Computed values

Task: estimate the PBEsol result for Co<sub>3</sub>PdZr<sub>2</sub>Si<sub>4</sub> in #21.
Answer: density of states within about 0.4 eV of the Fermi energy 0.602 states/eV per atom, modulus of rigidity (Hill average) 102.6 GPa, Young's modulus E in the Hill approximation 261.5 GPa, maximum zone-centre phonon frequency ω<sub>max</sub> of the modelled cell 516.3 1/cm, energy relative to the composition-weighted average of Co<sub>2</sub>ZrSi<sub>2</sub> and Pd<sub>2</sub>ZrSi<sub>2</sub> in their I4/mmm forms 26.98 meV atom⁻¹ and ν<sub>H</sub> 0.275